Within GGA-PBE, BaSrTi2O6 in P4/mmm (-1.5% uniaxial strain along [001]) (remark: without LO-TO splitting) is found to have a top optical phonon of 727 cm-1.
hexagonal WMoCo₆ in No. 187 was studied in r²SCAN (remark: doubtful), where its volume equals 11.3 Å³/atom.
trigonal Fe₂Ni in No. 164 (+0.75% equibiaxial strain in (101̄0)) was studied in PET-OMat-S (machine-learned potential), where its energy relative to the unstrained cell equals 1.062 meV/atom and its mean in-plane stress, positive in tension equals 1.947 GPa.
Within PBE+D3(BJ), tetragonal AlPS₄ in No. 112 is found to have an energy of formation of -0.66 eV/atom.